* ordered Ba0.5Sr0.5SnF6 (space group No. 166): r²SCAN energy of formation -3.3 eV/atom
* CuAg3Cd2Si2Te8 (space group No. 5): HSE06 mean distance from Cu to its 4 nearest neighbours 2.619 Å, mean distance from Ag to its 4 nearest neighbours 2.774 Å
* TiVO4 (titanium vanadium oxide) (space group No. 109): HSE06 largest spin moment on one atom 0.990 μB
* Ca-Co-Sn compound CaCo2Sn2 (space group No. 139), (101) face, 3.9 Å film: WC (remark: doubtful: it includes the strain energy of another functional's geometry) surface energy 1.3 J/m2
* ordered Cu2Mo1.5W0.5O7 (space group No. 1): PET-MAD-S 1.6 (machine-learned potential) energy of mixing from Cu2Mo2O7 and Cu2W2O7 in the P-1 structure -0.106 meV/atom
* CrS2 (chromium sulfide) (space group No. 160), P_S defect (site 1 of 2), 1 in 32: LDA (remark: doubtful: it includes the strain energy of another functional's geometry) substitution energy 1.6 eV
* Ba-Au compound Ba3Au (space group No. 166), (11-20) face, 13.8 Å film: r²SCAN work function 2.4 eV
* Ba2Sr6Ca (space group C2/m), (110) surface, 10.8 Å film: HSE06 work function 2.3 eV
* In4GaTe3Se2 (space group R3m), (010) surface, 4.2 Å film: HSE06 (remark: doubtful) calculated smallest direct gap 0.634 eV
* Ba-Mg compound BaMg3 (space group No. 194), (0001) face, 8.0 Å film: HSE06 density of states within about 0.2 eV of the Fermi level 0.747 states/eV per atom
* Ti-Ni-Al compound TiNiAl6 (space group No. 12): LDA density of states within about 0.2 eV of the Fermi level 0.423 states/eV per atom
* Rb3CrF6 (rubidium chromium fluoride) (space group No. 225): HSE06 energy of formation -3.0 eV/atom
* ScZrTe (scandium zirconium telluride) (space group No. 129), W_Sc defect, 1 in 8: r²SCAN lattice constant a 4.137 Å, lattice constant c 7.999 Å, mean distance from the doped site to its 5 nearest neighbours 2.891 Å, change in volume per atom 0.190 %
* CdZn2Se3 (cadmium zinc selenide) (space group No. 156), (11-20) face, 8.2 Å film: PBEsol surface energy 0.3 J/m2
* NbSe2Cl2 (space group No. 2), 2D sheet, 2 layers: TASK electron affinity 3.8 eV
* CoGaGe (cobalt gallium germanide) (space group No. 62), Ir_Co defect, 1 in 8: PBEsol substitution energy 0.2 eV